DFT results

crystal	space group	functional	bulk modulus K [GPa]
AuTl3Bi	C2/m	r²SCAN	37